Calculated properties

r2SCAN+rVV10 run on OH-terminated amorphous SiO2 (4.1 OH nm⁻²), reaction O-H* + MoO2Cl2 → O-MoO2Cl* + HCl at a full inhibitor layer of ethanol (bound by EtOH + OH* → C2H5O* + H2O; 3.4 per nm²), A = 1.45 nm² per cell (remark: one patch of a glass that a learned potential made; the slab has a lower form) finished: transition-state H–Cl distance (reacting atoms) = 1.44 Å, transition-state Mo–O distance (reacting atoms) = 2.08 Å, transition-state O–H distance (reacting atoms) = 1.38 Å, transition-state Mo–Cl distance (reacting atoms) = 2.63 Å